According to EAM (force field), Ti2TaCu3 (P3m1) (at 10 GPa) has an average volume per atom of 14 A^3/atom. At the DFT-LDA level, Rb3TaO8 (I-42m) (+2.4% uniaxial strain along [100], other dimensions held) shows a ⟨d_NN⟩ of 1.838 Å, a minimum first-shell distance around Rb of 2.719 Å and a maximum first-shell bond length around rubidium of 3.277 Å.